First-principles data

formula & symmetry & theory & remark & total magnetic moment per atom [μB per atom] \\
\hline
L12-ordered Au₃Cu & - & DFT (r2SCAN) & - & 0.00 \\
Pb2SnO4 & Pbam & DFT (r2SCAN) & - & 0.00 \\
α-P4S3 & Pnma & r²SCAN+rVV10 & - & 0.00 \\
La2C2Se & C2/c & hybrid DFT (HSE06) & - & 0.00 \\
Al₂Ag₂Te₃S & C2 & DFT (r2SCAN) & - & 0.00 \\
SbTeO₃Cl & Pnma & r²SCAN+D4 & - & 0.00 \\
NdAsTe & Pnma & r²SCAN+rVV10 & 4f moments left out & 0.00 \\
ReWTa₂ & Fm3̄m & DFT (r2SCAN) & - & 0.00 \\
Pd3Te2 & Cmcm & DFT-PBEsol & - & 0.00 \\
Mn₁₅Sr₈LiSb₁₆ & Cm & r²SCAN+rVV10 & - & 0.12 \\
Gd5Ni2Bi & I4/mcm & DFT (r2SCAN) & - & 4.93 \\
MoTaC & C2/m & DFT (r2SCAN) & - & 0.00 \\